crystal & case & method & remark & net growth per cycle of rhodium at a deposition temperature of 100 °C [atoms/nm²] & net growth per cycle of rhodium at a deposition temperature of 200 °C [atoms/nm²] & net growth per cycle of rhodium at a deposition temperature of 300 °C [atoms/nm²] & net growth per cycle of rhodium at a deposition temperature of 400 °C [atoms/nm²] \\
\hline
Rh(acac)(CO)₂/NH₃ thermal ALD process for Rh on Rh(100) & doses: 10 Pa for 2 s then 100 Pa for 10 s, with 5 s purges, acac: acetylacetonate & a mean-field microkinetic model on RPBE//rev-vdW-DF2 (worse than guessing on published processes) & this model missed its lab check; the model has no sink for the precursor's carbon, so any that stays limits growth; saturation is unsure, as dense layers rebuild the surface; no growth of Rh, with solid C favoured; that may be false, as this functional puts deposition too far uphill & 0.00 & 0.00 & 0.00 & 0.00 \\